DFT results

[r2SCAN] silver metavanadate (R-3, no. 148): nearest neighbours (V–O) = 1.74 Å, nearest neighbours (Ag–O) = 2.34 Å
[r2SCAN] PbHg3F8 (Pm-3m, no. 221): nearest neighbours (Hg–F) = 2.42 Å, nearest neighbours (Pb–F) = 2.49 Å
[r2SCAN] SrMnPuO6 (P-31c): nearest neighbours (Mn–O) = 1.90 Å, nearest neighbours (Pu–O) = 2.06 Å, nearest neighbours (Sr–O) = 2.53 Å
[r2SCAN] CeNi9Si4 (I4/mcm, no. 140): nearest neighbours (Ni–Si) = 2.28 Å, nearest neighbours (Ni–Ni) = 2.36 Å, nearest neighbours (Ce–Ni) = 3.13 Å
[r2SCAN] PuPtHg (Cmcm): nearest neighbours (Pt–Hg) = 2.79 Å, nearest neighbours (Pu–Pt) = 2.92 Å
[r2SCAN] PdV2O6 (C2/m): nearest neighbours (V–O) = 1.66 Å, nearest neighbours (Pd–O) = 1.96 Å
[r2SCAN] CoRhP (P4/nmm): nearest neighbours (Co–P) = 2.21 Å, nearest neighbours (Rh–P) = 2.24 Å
[r2SCAN] V3Mn2Ru (P4/mmm): nearest neighbours (V–Mn) = 2.58 Å, nearest neighbours (V–Ru) = 2.60 Å
[r2SCAN] La2Mg4IrAg (Amm2, no. 38): nearest neighbours (Mg–Ir) = 2.77 Å, nearest neighbours (Mg–Ag) = 2.89 Å, nearest neighbours (La–Ir) = 2.93 Å, nearest neighbours (La–Ag) = 3.00 Å
[r2SCAN+rVV10] C6H14Mn2N2O10P2 (P2_1/c, no. 14): nearest neighbours (N–H) = 1.04 Å, nearest neighbours (H–C) = 1.09 Å, nearest neighbours (C–O) = 1.25 Å, nearest neighbours (H–P) = 1.41 Å, nearest neighbours (P–O) = 1.51 Å, nearest neighbours (Mn–O) = 2.07 Å
[r2SCAN] Sr3Ir2Sn2 (Pbcm, no. 57): nearest neighbours (Ir–Sn) = 2.70 Å, nearest neighbours (Sr–Ir) = 3.05 Å, nearest neighbours (Sr–Sn) = 3.23 Å
[r2SCAN] La2Zn5Al3 (Ibam): nearest neighbours (Zn–Al) = 2.52 Å, nearest neighbours (Zn–Zn) = 2.54 Å, nearest neighbours (La–Zn) = 3.28 Å